DFT results

formula  space group  system  theory  remark  electron affinity [eV]
orthorhombic ZrCa2S4(111) surface  Pbam, No. 55  top layer 2 S, then Ca, from the bulk band edges  r2SCAN meta-GGA  -  3.89
α-V2Sr2O7(001) surface  -  top layer O, then O and SrO2, from the bulk band edges  r2SCAN meta-GGA  -  3.14
monoclinic GaSO4F(11-1) surface  C2/c, No. 15  top layer O, then S, O and 2 O, from the bulk band edges  HSE06 hybrid DFT  -  5.26
monoclinic Zr2P2O12Se(001) surface  Cc, No. 9  top layer O, then Zr, from the bulk band edges  r2SCAN meta-GGA  -  4.09
monoclinic CaSnAs2O8(001) surface  C2/m, No. 12  top layer half a layer of Ca, then O, from the bulk band edges  HSE06 hybrid DFT  -  2.18
stannite Cu2MnSnSe4  I-42m  (110) surface, ending in 0.5 Se (out of Cu2Se2) over MnSnSe2, from the bulk band edges  r2SCAN meta-GGA  -  5.24
monoclinic Y2O6S(001) surface  C2/c, No. 15  top layer Y, then O, from the bulk band edges  r2SCAN meta-GGA  -  -0.13
hexagonal KAs4O6N3(0001) surface  P6/mmm, No. 191  top layer half a layer of K, then 3 O, from the bulk band edges  HSE06 hybrid DFT  -  1.37
tetragonal Mg2BaSb2(001) surface  I4/mmm, No. 139  top layer half a layer of Ba, then Sb, from the bulk band edges  HSE06 hybrid DFT  -  1.33
tetragonal CdMgS2(100) surface  P-4m2, No. 115  top layer CdMgS2, then CdMgS2, from the bulk band edges  r2SCAN meta-GGA  -  3.96
rock salt CsF(110) surface  Fm-3m, No. 225  top layer CsF, then CsF, from the bulk band edges  r2SCAN meta-GGA  -  -0.33
InGa2Sb3  Cc  (010) surface, ending in InGaSb over Sb, from the bulk band edges  r2SCAN+rVV10  -  4.32
Cs2PdI2Br4  I4/mmm  (101) surface, ending in Cs over 2 Br, from the bulk band edges  r2SCAN+rVV10  -  4.60
In4Te3  Pnnm  (120) surface, ending in half a plane of Te over In, from the bulk band edges  HSE06 hybrid DFT  -  4.15
triclinic Nb2Se9(1-10) surface  P-1, No. 2  top layer Se, then Se and Se, from the bulk band edges  r2SCAN+rVV10  -  4.05
orthorhombic Sn2Ti3O10(110) surface  Cmm2, No. 35  top layer 5 O, then Ti4Sn, from the bulk band edges  HSE06 hybrid DFT  -  5.20
triclinic SnFeF4(100) surface  P-1, No. 2  top layer half a layer of Fe, then F, from the bulk band edges  r2SCAN+U  -  2.66
rhombohedral CaZr4P6O24(0001) surface  R-3, No. 148  top layer Zr, then 3 O, from the bulk band edges  r2SCAN meta-GGA  -  2.75
Mg3Se2S  Cc  (13-3) surface, ending in Mg3Se2S over Mg3Se2S, from the bulk band edges  HSE06 hybrid DFT  -  3.00
alpha-FeSO4(110) surface  -  top layer O, then S and 2 O, from the bulk band edges  r2SCAN+U  -  5.13
orthorhombic In2Te3(010) surface  Imm2, No. 44  top layer half a layer of Te, then Te and In, from the bulk band edges  HSE06 hybrid DFT  -  4.58
trigonal Ga2SeS(0001) surface  P-3m1, No. 164  top layer Se, then Ga, from the bulk band edges  r2SCAN+rVV10  -  3.75
monoclinic ZnCu2SiTeSe3(11-1) surface  Cm, No. 8  top layer half a layer of Zn, then Se, from the bulk band edges  r2SCAN meta-GGA  -  4.33
tetragonal SnCd2SiAs4(110) surface  I-4, No. 82  top layer As, then CdSn, from the bulk band edges  r2SCAN+rVV10  -  4.54
monoclinic Mg3Te2Se(010) surface  Cc, No. 9  top layer MgTeSe, then Mg, from the bulk band edges  HSE06 hybrid DFT  -  3.20
tetragonal Pd4Ti2HfSb4(101) surface  I-42m, No. 121  top layer Pd, then TiSb, from the bulk band edges  r2SCAN meta-GGA  -  3.66
rhombohedral PtHo7I12(11-20) surface  R-3, No. 148  top layer I, then I, from the bulk band edges  r2SCAN+rVV10  4f levels left out  3.51
orthorhombic CdCu2GeSe2S2(111) surface  Fmm2, No. 42  top layer half a layer of Cd, then Se, from the bulk band edges  r2SCAN meta-GGA  -  4.21
orthorhombic MnBaS2(100) surface  Cmcm, No. 63  top layer MnBaS2, then MnBaS2, from the bulk band edges  HSE06 hybrid DFT  -  2.42
rhombohedral Bi2GeS4(0001) surface  R-3m, No. 166  top layer S, then Bi, from the bulk band edges  HSE06 hybrid DFT  -  5.04
CdSiN2  I-42d  (110) surface, ending in N over CdSi, from the bulk band edges  HSE06 hybrid DFT  -  3.41
hexagonal Ca3IrC3N3(10-10) surface  P63/m, No. 176  top layer N, then Ca, from the bulk band edges  r2SCAN meta-GGA  -  2.40